Q: What does r2SCAN+rVV10 give for TlInGeSe$_{3}$ (#11)?
A: The convex hull distance ΔE$_{hull}$ is 30 meV per atom, the cohesive energy (E$_{coh}$) is 3.36 eV atom⁻¹, the D$_{calc}$ is 6.40 g/cm3 and the E$_{form}$ (SOC) is -0.471 eV atom⁻¹.

Q: What does r2SCAN+U give for PuH$_{2}$CP$_{2}$O$_{6}$ (#12)?
A: The Pu magnetic moment is 3.62 μB.

Task: estimate the r2SCAN+U result for Mn$_{2}$O(PO$_{4}$) (#58).
Answer: splitting between the top valence band and the next same-spin band 0.44 eV

Task: estimate the r2SCAN meta-GGA result for Hf$_{5}$Si$_{3}$N (#193).
Answer: average imaginary part of the interband relative permittivity (800–2500 nm) 28

Q: What does r2SCAN shifted to the HSE06 gap give for Gd$_{2}$WO$_{6}$ (#13)?
A: The optical absorption edge at 1 μm⁻¹ (direct transitions only) is 4.89 eV, the computed absorption threshold measured from the band-gap energy is 0.15 eV, the optical absorption edge at 10 μm⁻¹ (direct transitions only) is 5.11 eV, the direct-transition absorption coefficient α(589 nm) is 0.00 per μm and the maximum theoretical PV efficiency for a 0.5-micrometer-thick absorber (direct absorption only) is 0.0 %.

Task: estimate the r2SCAN meta-GGA result for ordered Mg$_{0.25}$Zn$_{1.75}$Ga$_{3}$ (#148).
Answer: ε$_{2}$^inter(3 eV) 9.5 and ε$_{2}$^inter(5 eV) 1.9

Q: What does r2SCAN meta-GGA give for Mg2AgBi (P4/mmm)?
A: The λ at the reflectance dip is 540 nm and the dip reflectance is 72 %.

Task: estimate the r2SCAN meta-GGA result for Cr$_{2}$Cu$_{3}$Sb$_{4}$ (#194).
Answer: average net Bader charge per Cr atom 0.64 e, average net Bader charge per Cu atom -0.01 e and average net Bader charge per Sb atom -0.31 e